DFT results

Formula  Space group  Case  Theory  ΔE_sub [eV]
In3NP2  Cm  As substituting for N (site 2 of 2), 1 in 6  r2SCAN+D3(BJ)-ATM  -0.86